Simulation summary

## the aqueous half-reaction [MoOCl2(OH)(H2O)2] + H⁺ + e⁻ ⇌ [MoOCl2(H2O)3]
r2SCAN-D4/SMD//B3LYP-D4 with no outer waters results
remark: the same calculation in ωB97M-V/SMD missed its lab check; the method's mean absolute error on like measurements is 0.26 V
E°_red (vs. SHE): -0.63 V

## Al(C2H5)2 + RuF5 → Al(C2H5)2F + RuF4 reaction with all species adsorbed on Al-terminated RuAl(100)
harmonic transition-state theory on RPBE//rev-vdW-DF2 results
log10 of the reverse rate coefficient in s⁻¹ per surface site at 300 °C, for unit coverages of the reacting species: -10.4

## ionizing collision of an electron with a free SbF4 molecule producing SbF3 + F⁺ + 2e
B2GP-PLYP-D3(BJ)//ωB97X-D3(BJ) results
remark: not checked against measurements
thermodynamic threshold energy at 0 K: 18.98 eV

## Si(100)-(2×1), with one Cl on each dimer atom, reaction Mo(CO)6 → Mo(CO)5* + CO, 1.18 nm² cell
r2SCAN+rVV10 results
d_TS(Mo–Cl) of the bond formed in the reaction: 3.23 Å
d_TS(Mo–C) of the bond cleaved in the reaction: 3.30 Å
lower limit on the imaginary-mode wavenumber at the TS: 59 cm-1
zero-point correction to the activation energy measured from the separated reactants: -0.04 eV

## tetragonal P42/nmc HfO2 with Te substituting 12.5% of the cations, fully relaxed, single Hf28Te4O64 SQS
r2SCAN+rVV10 results
remark: the tetragonal cell is distorted, and is tetragonal only on average
mean q_B(Te): 2.48 e
mean q_B(Hf): 2.73 e
mean q_B(O): -1.35 e

## strontium-doped HfO2, antipolar orthorhombic phase (Pbca), 3.12% of cation sites doped, 1.56% of oxygen sites vacant as compensation, film constrained in plane to the (111) net of the polar phase, biaxially strained by +3%, own lowest-energy orientation, alloy modeled by one Hf31SrO63 SQS
HSE06 on r2SCAN+rVV10 geometries results
remark: not checked against measurements
calculated band gap (counting any defect levels): 5.80 eV

## substitutional Ge_(1−x)N_x (Fd-3m, x = 3.12%, [N] = 1.4×10²¹ cm⁻³), neutral dopants in a periodic supercell, undoped r2SCAN lattice parameters, without SOC, CBM taken at L
LAK on r2SCAN geometries results
remark: not checked against measurements
energy of the zone-centre electron valley measured from the conduction-band edge, without doping: 0.032 eV
height of the valley at 0.81 of the Γ-to-X distance above the bottom of the conduction band in the pure host: 0.301 eV

## one Bi atom on a perfect, vacancy-free 1T-PtSe2 ML sheet (freestanding)
r2SCAN+rVV10 results
remark: this method missed its lab check; may not be converged
adsorption energy at the most stable site, relative to the isolated atom (positive = bound): 0.78 eV
transition-state energy relative to the isolated atom, for passage through the sheet: 1.93 eV
E_f at the lowest-energy site (μ_Bi = bulk Bi): 1.77 eV
energy of the penetration transition state referenced to bulk Bi: 4.47 eV

## dissociative electron attachment to gas-phase P(NCO)3 producing P(NCO)2⁻ and NCO
ωB97M-V//ωB97X-D3(BJ) results
remark: not checked against measurements
thermodynamic threshold energy at 0 K: 1.94 eV

## clean (111) surface of Cu, reaction SiMe3* → SiMe2* + Me* (further dissociation; following SiMe3(NMe2) → SiMe3* + NMe2*; the grafted Si is bonded to three Cu of the surface), in-plane supercell area 0.88 nm²
rev-vdW-DF2//r2SCAN+rVV10 results
remark: not checked against measurements
activation energy barrier (E_a): 1.12 eV
reverse barrier: 0.29 eV

## isolated neutral Rb–Bi atom pair, head-on approach along the lowest potential curve found, at the stated c.m. energy
scalar-relativistic LDA results
remark: not checked against measurements
minimum interatomic separation R_min in a collision at 300 eV: 0.988 Å
minimum interatomic separation R_min in a collision at 1000 eV: 0.732 Å
minimum interatomic separation R_min in a collision at 3000 eV: 0.530 Å

## gas-phase RhF6···BH3 adduct formed prior to ligand exchange to RhHF5 and BH2F, spin quartet
ωB97X-D3(BJ) results
S − S(separated reactants) at 298 K and 1 bar: -99.2 J/(mol K)
Hirshfeld charge of the first reactant fragment: -0.26 e
net spin population (α − β) on the first reactant moiety: 2.08

## gaseous ReF3, name: rhenium trifluoride
ωB97M-V//ωB97X-D3(BJ) results
change in cation energy upon geometry optimization from the neutral structure: -0.10 eV
anion energy change on optimisation from the neutral molecule's geometry: -1.18 eV

## an As dangling bond (backed by one Al, one Ga and one In) with added F near the interface of Al2O3 on As-terminated In0.5Ga0.5As(001), 0.8 Å into the In0.5Ga0.5As from interface 2, the lower As-terminated (001) face of In0.5Ga0.5As against Al2O3
r2SCAN results
remark: one site in one model; a lower structure may be missing; the passivant doesn't stay bonded at the defect; the defect moves or rebonds away from this site; the same calculation in HSE06 missed its lab check
thermodynamic charge transition level ε(-1/-2) referenced to the In0.5Ga0.5As valence band maximum: 0.18 eV

## tantalum phosphide (I41md), self-supporting film (orientation (112), thickness 0.43 nm), 4 atomic layers thick, inequivalent surfaces, Ta termination on top
RPBE on rescaled r2SCAN geometries results
remark: not checked against measurements
energy per atom relative to the bulk crystal at 0 K: 0.772 eV per atom
(E − E_bulk)/A at 0 K (A the nominal surface area): 1.68 J/m^2

## gaseous Cu(hfac)2, 10 Pa in 100 Pa of N2, hfac: hexafluoroacetylacetonate
unimolecular rate theory on r2SCAN-D4//PBE0-D3(BJ) results
remark: the same calculation in ωB97M-V missed its lab check on main-group rates
log10 of the upper-bound overall first-order rate of one-step unimolecular decomposition in s⁻¹ at 100 °C: -16.4
log10 of the upper-bound overall first-order rate of one-step unimolecular decomposition in s⁻¹ at 200 °C: -9.9
log10 of the upper-bound overall first-order rate of one-step unimolecular decomposition in s⁻¹ at 300 °C: -5.6
log10 of the upper-bound overall first-order rate of one-step unimolecular decomposition in s⁻¹ at 400 °C: -2.3
conservative (lower-bound) decomposition temperature, total one-step unimolecular rate of 0.01 s⁻¹: 410 °C

## loss of one H atom from adsorbed CH2NH to the Ni(111) surface, leaving CH2N* and H*
RPBE//rev-vdW-DF2 results
transition-state energy relative to the adsorbed reactant: 0.73 eV
apparent activation energy relative to the gas-phase reactant: 0.33 eV

## polar orthorhombic (Pca21) ZrO2 with Si on 6.25% of the cation sites, (001) film at -2% biaxial strain, one quasi-random Zr30Si2O64 cell
r2SCAN+rVV10 results
remark: not checked against measurements
cell parameter a: 5.200 Å
unit-cell parameter b: 4.948 Å
c lattice parameter: 5.126 Å

## reaction Ir(CH2CHCHCH2)(Cp)* + H* → Ir(CH2CHCHCH2)* + CpH* on Ir(111)
RPBE//rev-vdW-DF2 results
remark: the path may rise further; only an estimate, as no saddle converged
reaction barrier referenced to the separately adsorbed reactants: 1.43 eV

## (110)-oriented germanium in which every top surface atom carries one H atom, etch step (*Ge)(*GeH)2GeH + HBr(g) → (*Ge)(*GeH)GeHBr + *GeH2 (HBr breaking the Ge-Ge chain bond), A_cell = 1.36 nm²
r2SCAN+rVV10 results
new Ge-Br bond length in the product: 2.35 Å
new Ge-H bond length in the product: 1.52 Å

## rutile TiO2, (001) film strained to 25% of the lattice mismatch with IrO2, space group P42/mnm, ideal rutile axes with a ≤ b
LDA results
remark: the same calculation in PBEsol on the r2SCAN+rVV10 structure missed its lab check
high-frequency dielectric constant along a: 7.50
ε_∞ along b: 7.50
high-frequency relative permittivity parallel to the c axis: 8.83

## N-substituted o-Hf0.5Zr0.5O2 (Pca2₁, polar) with N on 3.12% of anion sites and compensating vacancies on 1.56% of O sites, fully relaxed, single Hf16Zr16O61N2 SQS
HSE06 results
mean static k value at fixed strain: 22.4
κ along the long axis a (static, fixed strain): 19.8
ε_22(0), electronic plus ionic, at fixed strain: 23.6
static dielectric constant parallel to the polarization axis c at constant strain: 24.0

## an interstitial O2 molecule in amorphous In-Ga-Zn oxide (In:Ga:Zn = 4:2:3), at a site beside a void where it rests at charge 0 as a triplet O2 molecule, with O bonded to In at 2.51 Å, In at 2.64 Å, and O bonded to no metal
HISS results
remark: a learned potential made the glass; not checked against measurements, and a related check on crystals missed; one site in one model
effective correlation energy U: 0.70 eV

## Al(CH3)2Cl + SiHCl3 → Al(SiCl3)(CH3)2 + HCl (silylation, gas phase)
transition-state theory with Eckart tunneling on ωB97M-V//ωB97X-D3(BJ) results
remark: not checked against measurements
log10 of the fraction of collisions leading to reaction at 100 °C (high-pressure limit): -28.2
log10 of the fraction of collisions leading to reaction at 200 °C (high-pressure limit): -23.4
log10 of the fraction of collisions leading to reaction at 300 °C (high-pressure limit): -20.2
log10 of the fraction of collisions leading to reaction at 400 °C (high-pressure limit): -18.0